Simulation summary

Q: What does RPBE on rescaled rev-vdW-DF2 geometries give for outward diffusive transport of F at the mixed Ni–Si termination of NiSi(111) (axis convention b < a < c, θ(F) = 1.3 nm⁻², hop from the preferred site 0–2.15 Å deep to the preferred adsorption site) (remark: not checked against measurements; a host atom moved far off its site; metastable, as a structure with a displaced host atom lies lower; a whole plane shifted sideways, so it may depend on the slab's size; a lower minimum on the inner side makes the barrier from there higher; the saddle leads to a state with a displaced host atom; not the effective barrier, as the route passes a lower minimum that would trap the atom)?
A: The energy of the saddle point relative to the starting site, without zero-point energy is -0.01 eV.

Task: estimate the rev-vdW-DF2 result for migration of the O atom from a deeper site toward the Si-terminated (110) surface of Mo3Si (initial state: most stable site 2.15–4.3 Å deep, final state: most stable subsurface site down to 2.15 Å, moving atom: the most weakly adsorbed of 3 O per cell (4.4 nm⁻²), others remain adsorbed) (remark: not checked against measurements; not the effective barrier, as the route passes a lower minimum that would trap the atom).
Answer: energy of the saddle point relative to the starting site, without zero-point energy 0.45 eV

Q: What does BEEF-vdW on rescaled rev-vdW-DF2 geometries give for N out-diffusion at the Si/Ti-terminated C54-TiSi2(131) surface (axes a < b < c, the most weakly bound atom of an adsorbed layer of 5.4 N atoms/nm² (4 per cell), with the others left on the surface, from its most stable site up to 2.15 Å deep to that on the surface) (remark: not checked against measurements; metastable, as a structure with a displaced host atom lies lower; a lower route may have been missed; not the effective barrier, as the route passes a lower minimum that would trap the atom)?
A: The energy of the saddle point relative to the starting site, without zero-point energy is 0.04 eV.

Q: What does BEEF-vdW on rescaled rev-vdW-DF2 geometries give for outward diffusion of O at the Ru(10-10) surface (the most weakly bound atom of an adsorbed layer of 10.1 O atoms/nm² (7 per cell), with the others left on the surface, from its most stable site up to 2.15 Å deep to that on the surface) (remark: not checked against measurements; a lower route may have been missed; the saddle leads to a state with another adatom moved; not the effective barrier, as the route passes a lower minimum that would trap the atom)?
A: The energy of the saddle point relative to the starting site, without zero-point energy is 0.26 eV.

Q: What does rev-vdW-DF2 give for inward diffusion of O at the Rh(111) surface (the most weakly bound atom of an adsorbed layer of 5.3 O atoms/nm² (3 per cell), with the others left on the surface, from its most stable site up to 2.15 Å deep to that 2.15 to 4.3 Å deep) (remark: not checked against measurements; not the effective barrier, as the route passes a lower minimum that would trap the atom)?
A: The energy of the saddle point relative to the starting site, without zero-point energy is 2.47 eV.

Q: What does RPBE on rescaled rev-vdW-DF2 geometries give for outward hopping of atomic nitrogen at Si-terminated tetragonal MoSi2(112) (1.2 N nm⁻², initial state: lowest-energy site 2.15–4.3 Å deep, final state: lowest-energy site ≤ 2.15 Å deep) (remark: not checked against measurements; not the effective barrier, as the route passes a lower minimum that would trap the atom)?
A: The energy of the saddle point relative to the starting site, without zero-point energy is 0.34 eV.